First-principles data

Task: estimate the r2SCAN result for an O vacancy holding one H (charge 0; as H on metal; the missing O was bonded to 3 In and 1 Ga; nearest metals Ga at 2.2 Å, In at 2.4 Å, In at 2.5 Å, In at 2.6 Å and Zn at 3.1 Å) in a-In–Ga–Zn–O with cation ratio In:Ga:Zn = 1:2:1 (remark: not checked against measurements; a learned potential made the glass; it may ionize in a larger cell; this form is never the stable one in HSE06).
Answer: rms width of the whole ESR spectrum from In, Ga and H hyperfine coupling 726.5 mT, standard deviation of the complete electron paramagnetic resonance line shape from hyperfine coupling to all indium, gallium and hydrogen nuclei but the single largest contributor 33.0 mT and unpaired-spin participation ratio relative to the cell size (about 170 atoms) 0.033

Q: What does DD-RSH-CAM give for the point defect Hf_Zn in GaInZnO4 (R3m)?
A: The nearest-neighbour distance d_NN of Hf (neighbour: O), charge +2 is 1.97 Å and the displacement of Hf from the lattice site in charge state +2 is 0.06 Å.